Simulation summary

r²SCAN predicts that triclinic Ca₄Ge₃HfO₁₂ [No. 2] (remark: without LO-TO splitting) has a maximum zone-center phonon frequency (no LO-TO splitting) of 845 cm⁻¹.

HSE12s gives hexagonal tantalum digermanide (TaGe₂) [No. 180] (at 10 GPa) a D(E) averaged from about 0.2 eV below to about 0.2 eV above EF of 0.307 states/eV per atom.

PET-OMat-S (machine-learned potential) gives rhombohedral Al₅As₅Bi₂Ga₂ [No. 160] a V/N of 26.1 Å3/atom.

r²SCAN predicts that MgHfNi4 [F-43m] has a ΔEf of -0.38 eV per atom.

LDA predicts that Se [C2/m] (at 2 GPa) has a D(E) averaged from about 0.2 eV below to about 0.2 eV above EF of 0.578 states/eV per atom and an average vF of 6.322 10⁵ m/s.

rVV10 predicts that orthorhombic CdO₄Sn₃ [No. 38] has a ΔEf of -1.30 eV per atom.

PET-OMAD-S (machine-learned potential) gives monoclinic AuCaO₂ [No. 12] (remark: without LO-TO splitting) a maximum zone-center phonon frequency (no LO-TO splitting) of 584 cm⁻¹.

r2SCAN+rVV10 gives NbMoSe3Te [P3m1] a ΔEf of -0.72 eV per atom.